DFT results

Compound	Case	Method	Remark	⁶⁷Zn quadrupole coupling C_Q (eQV_zz/h) [MHz]
underdense amorphous InGaZnO4 of density 4.75 g/cm³	Zn atom (bonded to 4 O; 3.98 Å from the defect) at an O vacancy holding one H (charge -1; as H on metal; the missing O was bonded to 3 In; nearest metals In at 1.6 Å, In at 1.9 Å, In at 2.1 Å, Zn at 3.0 Å and Zn at 3.3 Å)	LAK on r²SCAN geometries	such values missed their lab check; a learned potential made the glass; it may ionize in a larger cell; metals trap two of the electrons, and in HSE06 such forms are almost never as stable as charge +1	27.2